threefold-coordinated Ge atom bonded to two Ge and one O, close to the SiO2/Ge(001) interface, 0.6 Å into the Ge from interface 1, total charge +1, reaction: Ge-H + H in a bond of the channel → bare Ge + H2 | r²SCAN (remark: one path at one site in one model; an end point may not be fully relaxed; r2SCAN's zero-point terms may not suit the hybrids; not checked against measurements) | transition state (TS) energy with the noninteracting neutral dangling bond, H2 gas molecule and Ge valence-band-edge hole as the reference: 0.86 eV